interstitial F in a non-crystalline In-Ga-Zn mixed oxide (In:Ga:Zn = 2:3:1 by moles of metal) (charge state -1, fluoride ion, F–In bond lengths 2.12 and 2.17 Å) was studied in r²SCAN (remark: a learned potential made the glass), where its highest harmonic vibrational frequency of the defect atoms (host fixed) equals 400 cm⁻¹ and its net charge on that F (Bader partitioning) equals -0.78 e.